| compound | space group | method | calculated direct band gap [eV] |
|---|---|---|---|
| Cs2ScGaBr6 | Fm-3m | DFT-HSE06 | 3.33 |